DFT results

DFT-PBE predicts that Cs5ClBr4 (space group I4/m) (remark: doubtful: it includes the strain energy of another functional's geometry) has an E_form of -2.12 eV per atom.

DFT (LDA) predicts that a two-dimensional (2D) nanosheet of TiSnSe4 (space group P2/m) (1 ML) has an E_form of -0.63 eV per atom.

rev-vdW-DF2 predicts that a sheet of Fe2SSe (space group P4mm) (1 layer) has an E_form of -0.38 eV per atom.

DFT (LDA) predicts that a two-dimensional (2D) nanosheet of α-MoO3 (1 ML) (remark: doubtful: it includes the strain energy of another functional's geometry) has an E_form of -2.02 eV per atom.

DFT-PBEsol gives InGaN2 (space group R-3m) (remark: doubtful: it includes the strain energy of another functional's geometry) an E_form of -0.12 eV per atom.

DFT-PBE gives Rb2Pb2Sn2O7 (space group P-3) (remark: doubtful: it includes the strain energy of another functional's geometry) an E_form of -1.29 eV per atom.

PET-OMAD-S+D3(BJ) (machine-learned potential) gives Ga2SeS (space group P-3m1) an E_form of -0.62 eV per atom.

DFT (LDA) gives ScInSiGeO7 (space group P1) (remark: doubtful: it includes the strain energy of another functional's geometry) an E_form of -2.72 eV per atom.

DFT (LDA) gives Na3BS3 (space group C2/c) an E_form of -1.04 eV per atom.

PBEsol+D3(BJ) gives Cs6KRbBr4I4 (space group C2/m) an E_form of -2.11 eV per atom.

In experiments on WTe2 (Pmn21), the formation enthalpy is -38 kJ/mol (single crystal, 298.15 K, fluorine combustion calorimetry). DFT (LDA) gives 2H-WTe2 (space group P6_3/mmc) (remark: doubtful: it includes the strain energy of another functional's geometry) an E_form of -0.04 eV per atom.

PET-OMat-S (machine-learned potential) gives RuNi2Al3 (space group Cmmm) an E_form of -0.68 eV per atom.